First-principles data

| Crystal | Symmetry | System | Theory | Remark | Cauchy shear stress τ under 12.7% shear deformation [GPa] |
|---|---|---|---|---|---|
| Si | Fd-3m | ordered alloy with Te on 1 of 16 Si sites, neutral Si15Te cell of symmetry F-43m, in shear on (111) along [11-2], other stresses relaxed | PBEsol | the structure may change to another form before the highest stress; past the peak, where the crystal may have given way | 2.31 |